Simulation summary

| Compound | System | Functional | Remark | NQCC C_Q for Ga-71 [MHz] |
|---|---|---|---|---|
| amorphous InGaZnO4 cooled from the melt at 3 K/ps | Ga atom (bonded to 4 O at 1.80 to 1.87 Å), defect-free, quenched sample 5 | LAK on r²SCAN geometries | such values missed their lab check; a learned potential made the glass | 17.4 |